DFT results

| crystal | space group | case | functional | nearest-neighbor distance averaged over all atoms [Å] | Se-site bond length averaged over the 4 nearest neighbours [Å] |
|---|---|---|---|---|---|
| monoclinic ZnHgSe2 | C2/m, monoclinic | same cell size and shape as HgZnTe2 | rev-vdW-DF2 | 2.613 | 2.705 |